Simulation summary

We ran HSE06 (partly with r²SCAN force constants) + T-matrix and Boltzmann transport on Pt on C's site in 3C-SiC (space group F-43m) (charge +2, no free-carrier scattering) (remark: the same calculation in r2SCAN missed its lab check on dopants that give free carriers; the defect's scattering is probably a little low; rough, as it's largely extrapolated to long waves; from a small supercell, whose images affect the defect strongly) and found that its phononic thermal conductivity at room temperature with 1 × 10²¹ defects per cubic centimetre is 40.2 W m-1 K-1.